At the r2SCAN level, monoclinic Ga2Au3Ag2 [C2/m] shows a mean Bader effective charge QB of Ag of 0.12 e, a mean Bader effective charge QB of Au of -0.47 e and a mean Bader effective charge QB of Ga of 0.60 e.